DFT results

Within LAK on r2SCAN geometries, a Ga atom (bonded to 4 O; 3.87 Å from the defect) at an O vacancy (charge 0; the missing O was bonded to 1 In, 1 Ga and 1 Zn; nearest metals In at 1.8 Å, Ga at 2.5 Å, Zn at 2.6 Å, Zn at 2.7 Å and In at 3.3 Å) in amorphous indium gallium zinc oxide with an atomic ratio of In:Ga:Zn = 3:2:1 (remark: such values missed their lab check; a learned potential made the glass; it may ionize in a larger cell) is found to have a ⁷¹Ga quadrupolar coupling constant C_Q of 10.4 MHz.